AlHCl2(a) → AlHCl(a) + Cl(a) on the Al-terminated (110) face of Al3Ta
functional: rev-vdW-DF2
remark: this method puts whole depositions too far uphill
reaction energy with each species adsorbed separately: 0.58 eV

a-InGaZnO (In:Ga:Zn = 2:1:1), In atom (bonded to 4 O at 2.04 to 2.16 Å), quenched structure 3, no defects
functional: LAK on r2SCAN geometries
remark: such values missed their lab check, which had only other elements; a learned potential made the glass; the sign means little, as η is near 1
¹¹⁵In quadrupole coupling C_Q (eQV_zz/h): -259 MHz

clean Mo(110), Mo atom (bonded to 5 Cl, and to 2 Mo of the surface) of intact adsorbed MoCl5, coverage 0.89 × 10¹⁴ cm⁻²
functional: r2SCAN ΔSCF on r2SCAN+rVV10 geometries
remark: its lab check passed, but had no case like this; may be in another magnetic state; at best metastable, as a reacted form is lower; less sure for a transition metal in a compound
Mo 3d5/2 core-level binding energy relative to E_F (calibrated against one experimental peak): 227.97 eV
Mo 3d5/2 relative binding energy (substrate line set to zero): 0.07 eV
Mo 3d5/2 CLS in the initial-state approximation, relative to the substrate peak: 0.33 eV
relaxation contribution to the Mo 3d5/2 chemical shift with respect to the substrate peak: -0.26 eV

AlN, interstitial C (C_i), charge -2, atom: Al with 1 C at 1.80 Å and 3 N at 1.89 to 1.92 Å, 1.8 Å from the defect
functional: r2SCAN ΔSCF
remark: such values missed their lab check, which had only other elements
Al 2p core-level binding energy shift from the defect-free crystal: -2.27 eV
Al 2p BE shift due to initial-state effects, relative to the perfect lattice: -2.07 eV
final-state term of the Al 2p CLS (referenced to the defect-free bulk): -0.20 eV

Si(001)-(2×1), bare except at the reaction site, reaction SiHCl2* → SiCl2* + H* (decomposition of an adsorbed fragment; the group's H moves to a surface Si atom that is three or more bonds from its site, and its Si atom bonds to a surface Si atom that is two bonds from its site) at the two atoms of one dimer (Si-SiHCl2 and Si-H), lateral cell area of 2.36 nm²
functional: rev-vdW-DF2//r2SCAN+rVV10
remark: r2SCAN+rVV10 missed its lab check on barriers; a lower path may exist
E_a from the start of the path: 1.45 eV
activation energy for the back reaction: 2.27 eV
overall activation energy, largest rise from any state to a later one: 1.45 eV

NF3 adsorbate on non-crystalline HfO2 with an areal density of 6.7 OH groups per nm², molecularly adsorbed at 0.84 per nm²
functional: r2SCAN+rVV10
remark: one small patch, and a learned potential made the glass
length of the shortest adsorbate-to-surface N-Hf bond: 2.74 Å
largest F-N bond length change, adsorbed minus free molecule: -0.011 Å

amorphous Si3N4 surface with 4.3 F atoms and 4.3 NH groups per nm², reaction RuO4 → RuO4* (in which the surface's N-Si bond parts), slab cell with a surface area of 1.16 nm²
functional: HSE06-D3(BJ)//r2SCAN+rVV10
remark: not checked against measurements; its edge-sharing tetrahedra may be unusually reactive; one patch of a glass that a learned potential made; the slab has a lower form
reaction energy to the adsorbed products, relative to the separated reactants: -0.69 eV

cubic diamond (C), pair made of a substitutional N atom and a lattice vacancy (N_C–V_C), charge-state-specific ground-state geometry
functional: DD-r2SCAN
Ω_rel at q = 0: 0.2 Å3
(dE_f/dε_∥)_min over orientations, (001) biaxial strain, tension positive, q = 0: -53 meV/%
largest (most positive or least negative) strain derivative of the formation energy among defect orientations, (001) biaxial tension, q = 0: 7 meV/%
lowest slope of formation energy vs. tensile strain among defect orientations, uniaxial stress along [110], charge 0: -46 meV/%
dE_f/dε for uniaxial stress ∥ [110] (ε > 0 in tension, q = 0, max. over orientations): 51 meV/%

the reaction HN(CH3)2* → N(CH3)2* + H* on Al/Ni-terminated NiAl(110)
functional: r2SCAN+rVV10//rev-vdW-DF2
remark: the same calculation in rev-vdW-DF2 missed its lab check
intrinsic activation energy of the surface step, from the adsorbed reactant: 1.11 eV
apparent activation barrier, referenced to the gas-phase reactant: -0.11 eV

five-coordinate site of α-AlF3(01-12), reaction Al* + 3 F* + SiI4(g) → Al vacancy + AlF2I(g) + SiFI3(g) at a top Al atom (originally bonded to 5 F), A = 1.92 nm² per surface cell
functional: ωB97M-V//r2SCAN+rVV10
remark: r2SCAN+rVV10 missed its lab check on which materials etch
overall ΔE per removed atom: 5.21 eV

a shorted capacitor of tetragonal (P4mm) PbTiO3 (001) between Pt(001) electrodes, 17 cation planes thick, ending in PbO, fcc Pt strained to fit the film, abrupt single-domain model, with Sr in place of all the outermost cations at its top interface, polarized away from the top interface
functional: LDA on r2SCAN+rVV10 geometries
remark: the same calculation in HSE06 missed its lab check
electron injection barrier at the electrode from which the polarization points away: 1.27 eV
φ_Bn at the interface where P points from the film into the electrode: 0.65 eV
p-type SBH (polarization away from the interface): 0.35 eV
hole barrier Φ_h at the interface with positive bound polarization charge: 0.97 eV

lanthanum-doped Hf0.5Zr0.5O2 in the polar Pca2_1 phase, La on 6.25% of cation sites with compensating V_O on 1.56% of O sites, (111) film with ε_xx = ε_yy = +1% in the film plane, one Hf15Zr15La2O63 SQS supercell, homogeneous reversal, former spacer layers carrying the polarization afterwards and former polar layers acting as spacers
functional: LDA
remark: not checked against measurements
polarization reversal barrier: 37.5 meV per formula unit
reaction energy of polarization switching, E_final − E_initial, without dopant rearrangement: 23.6 meV per formula unit
P_s along c (ΔP/2): 40.5 μC/cm2

surface reaction NH3(ads) + O(ads) → NH2(ads) + OH(ads) on Ru(0001) bearing 7.9 preadsorbed O per nm², lateral cell area: 1.02 nm²
functional: r2SCAN+rVV10//rev-vdW-DF2
remark: the same calculation in rev-vdW-DF2 missed its lab check on clean surfaces' barriers; a lower minimum lies just before the saddle; no saddle was found on the path
E_a along the proposed path (from separately adsorbed reactants): 1.22 eV

gas-phase reaction MoOCl4 + SiCl(OSiH3)3 → Mo(OSi(OSiH3)3)Cl5, second reactant: a molecular model of a chloride; surface modeled: silica
functional: transition-state theory with Eckart tunneling on PBE0-D3(BJ)//ωB97X-D3(BJ)
remark: not checked against measurements
log₁₀ of the rate coefficient in cm³ molecule⁻¹ s⁻¹ at 100 °C in the high-pressure limit: -32.9
log₁₀ of the rate coefficient in cm³ molecule⁻¹ s⁻¹ at 200 °C in the high-pressure limit: -29.6
log₁₀ of the rate coefficient in cm³ molecule⁻¹ s⁻¹ at 300 °C in the high-pressure limit: -27.4
log₁₀ of the rate coefficient in cm³ molecule⁻¹ s⁻¹ at 400 °C in the high-pressure limit: -25.8

aqueous [Pd(NH3)3(OH)]⁺, square planar, singlet
functional: B3LYP-D4/C-PCM with no outer waters
highest harmonic vibrational frequency: 3801 cm⁻¹

a-CaMgSi2O6, reaction Si-O + H2O → Si-OH + H-O of one molecule with one Si-O bond, one representative site: d(Si–O) = 1.59 Å, attacked Si neighbors 4 O, leaving O neighbors 1 Si + 2 Ca, ∠Si–O–X = 129°, 130° from this bond
functional: PBE0-D3(BJ) on r2SCAN+rVV10 geometries
remark: a learned potential made the glass; the highest of 2 saddles; the attacked bond doesn't fully break; a higher saddle may lie on the way
computed band gap E_g at Γ for the transition structure: 6.49 eV